DFT results

When WMo₃SeTe₇ [Pm, No. 6] is calculated with vdW-DF2, the mean density of states in a window of roughly ±0.4 eV centred on EF is 0.329 states/eV per atom.
When CSi₂O₆ [C2, No. 5] is calculated with PBE, the electron band mass is 0.53 m_0.
We ran MACE-MPA-0 (machine-learned potential) on Pb₂ZrSnO₆ [P4mm, No. 99] (remark: without LO-TO splitting) and found that its top zone-centre optical mode is 695 cm⁻¹.
When HfSiO₄ [Cmmm, No. 65] (+0.75% uniaxial deformation along [001]) is calculated with PBE, the d_max from Hf to its first coordination shell is 2.106 Å and the average strain perpendicular to the loading direction is -0.220 %.